DFT results

HSE06 hybrid DFT run on Sn2Si2CGe3 in Cmm2, neutral Ge vacancy (V_Ge) (next to 3 Si and 1 Sn), 32-atom supercell finished: computed occupied-unoccupied gap = 0.000 eV
r²SCAN+D3(BJ)-ATM run on Rb2PoBr6 in I4/m, Te incorporated on the Br sublattice (Te_Br) (3-fold site), 1/24 substitution finished: computed occupied-unoccupied gap = 0.907 eV
DFT-LDA run on VNbI6 in P-31m (remark: doubtful: the moment doesn't fit the electron count, so bands are partly filled on this k-mesh) finished: computed occupied-unoccupied gap = 0.000 eV
HISS run on AuRbI4O12 in C2, Mo incorporated on the I sublattice (Mo_I) (site 1 of 2), 1/8 substitution finished: computed occupied-unoccupied gap = 2.081 eV, net spin magnetisation per cell = 1 μ_B, largest on-site spin moment = 0.552 μ_B
HSE06 hybrid DFT run on hexagonal diamond elemental silicon, Au on a lattice site (Au_Si), 1/48 substitution finished: computed occupied-unoccupied gap = 0.000 eV, net spin magnetisation per cell = 1 μ_B, largest on-site spin moment = 0.087 μ_B
HSE06+D3(BJ) run on ZrI2Cl in Amm2 finished: computed occupied-unoccupied gap = 0.901 eV
r²SCAN+D3(BJ) run on PdKRbC2 in P3m1, B incorporated on the C sublattice (B_C) (site 2 of 2), 1/12 substitution finished: computed occupied-unoccupied gap = 0.000 eV
HSE06 hybrid DFT run on Cu3V2O8 (copper(II) orthovanadate) in P21/c, Mn incorporated on the Cu sublattice (Mn_Cu) (site 1 of 2), 1/6 substitution (remark: not the ground state) finished: computed occupied-unoccupied gap = 0.000 eV, net spin magnetisation per cell = 8 μ_B, largest on-site spin moment = 3.750 μ_B